1. Cs2KLi3Se3O12 (Imm2): DFT-HSE06 V/N 19.2 Å3/atom
2. Sc3PdO, (100) film, about 9 Å thick (on the ordered crystal's own axes), with Lu for the outermost Sc: DFT-PBEsol nearest-neighbor distance averaged over all atoms 2.288 Å, distance between the outermost atomic planes 8.409 Å, substituent–host NN distance in the slab 2.238 Å
3. Cr2CuAgSbS6 (C2): DFT-r2SCAN V/N 22.1 Å3/atom
4. Sr2CuGe2, (010)-oriented film, thickness ≈ 9 Å, indices referred to the ordered cell, Na substituted for the outermost Sr: DFT-r2SCAN work function φ 3.18 eV
5. monoclinic GeO2 (P21/c), (001) surface, film 4.4 angstroms in thickness: r²SCAN+rVV10 E_vac − E_CBM 5.06 eV
6. In9SnBi2 (P4/mmm): DFT-PBEsol density of states within about 0.4 eV of the Fermi energy 0.521 states/eV per atom
7. Ti2Sn3S6Se4 (C2/m), two-dimensional crystal, 1L: HSE03 theoretical energy gap 0.00 eV
8. Y3PtPd2In3 (P-62m), (10-10) surface, film 19.7 angstroms in thickness: vdW-DF (remark: doubtful: it includes the strain energy of another functional's geometry) surface energy σ 1.20 J m-2
9. FeB-type YCu (Pnma), neutral Cu interstitial, 32-atom cell, Cu-rich: optB88-vdW (remark: doubtful: it includes the strain energy of another functional's geometry) E_form 0.93 eV
10. Mg2PbMnO6 (R3): DFT-PBEsol elastic stiffness coefficient c44 79.19 GPa, largest atomic spin magnetic moment 2.684 μB, MAE (positive for easy axis) 0.000 meV per atom, magnetocrystalline anisotropy energy per unit volume (positive values favor an easy axis) 0.006 MJ/m³, μ_orb of the most magnetic element -0.027 μB, ν (Hill average) 0.288
11. Sb2Te3 (P-3m1), two-dimensional crystal, 1L: PET-OMAD-S+D3(BJ) (machine-learned potential) cleaving energy 0.70 J m-2
12. BaRh2Zn (R3m), (11-20) surface, 10.9 Å film: PET-OMat-S (machine-learned potential) surface energy σ 1.00 J m-2
13. ZrMn2P2 (I4/mmm), (100) surface, 7.6 Å film: DFT-PBEsol (remark: doubtful) nearest-neighbor distance averaged over all atoms 2.300 Å, slab thickness d between the centres of the outermost atoms 5.876 Å, smallest interatomic separation 2.152 Å
14. Ag3Br2Cl2 (P-1): DFT-PBEsol density of states within about 0.2 eV of the Fermi energy 0.278 states/eV per atom, GH 10.09 GPa, aggregate Young's modulus Y (VRH) 27.14 GPa, ν (Hill average) 0.345, vL (polycrystal) 2.763 km s⁻¹, vt (polycrystal) 1.343 km s⁻¹
15. MnBiS2Br (C2/m), (100) surface, film 18.7 angstroms in thickness: r²SCAN+rVV10 (remark: not the ground state) ionisation energy 4.42 eV
16. CaZrFe4Si4 (P4/mmm), neutral Zr vacancy, 40-atom cell, from the pure elements: SevenNet-l3i5 (machine-learned potential) E_form 4.34 eV